DFT results

[SevenNet-0 (machine-learned potential)] trigonal Hf3C2N (space group P-3m1), +1.8% shear, axes [0001] and [1-100]: lowest optical phonon at the zone centre (negative if imaginary) = 84.70 cm⁻¹
[HISS] WC-type ZrS, under biaxial strain of +1% in the (10-10) plane: lowest optical phonon at the zone centre (negative if imaginary) = 316.9 cm⁻¹
[HSE06] orthorhombic ZrZn2O4 (space group Imma): lowest optical phonon at the zone centre (negative if imaginary) = 47.51 cm⁻¹
[PET-MAD-S 1.6 (machine-learned potential)] orthorhombic Zn2HgS2Te (space group Imm2): lowest optical phonon at the zone centre (negative if imaginary) = 27.66 cm⁻¹, mean lattice thermal conductivity at 300 K = 1.407 W/(m K), mean lattice thermal conductivity at 300 K with a single isotope of each element = 1.425 W/(m K)
[r2SCAN] tetragonal Ag2CuCoSr4N2 (space group I4/mmm): lowest optical phonon at the zone centre (negative if imaginary) = 25.02 cm⁻¹
[r2SCAN] monoclinic Al2Ga4N4SbP (space group Cm), under biaxial strain of -1.5% in the (100) plane: lowest optical phonon at the zone centre (negative if imaginary) = 93.98 cm⁻¹
[PBEsol] orthorhombic PtGe2 (space group Pnnm), +3.6% strain along the [001] axis, no transverse cell relaxation: lowest optical phonon at the zone centre (negative if imaginary) = 73.86 cm⁻¹
[HISS] Ca2RhCuGa (space group Imm2): lowest optical phonon at the zone centre (negative if imaginary) = 106.8 cm⁻¹